Calculations on the reaction P-O + HF → P-F + H-O of one molecule with one P-O bond in glassy phosphosilicate network of composition Si32P4O74 with 0.125 P atoms per Si (after reaction at one typical site with bond length 1.55 Å, attacked P bound to 4 O, leaving O bound to 1 P and 1 Si with a bond angle of 147°) with r2SCAN+rVV10 (remark: the glass is a bond-switching model) yield a P–O distance (attacked atom to leaving atom) of 3.00 Å, a P···F separation of the attacked centre and the guest molecule's F of 1.55 Å, a separation between the incoming molecule's F and the transferred H of 3.85 Å and an O(leaving)–H(transferred) distance of 0.98 Å.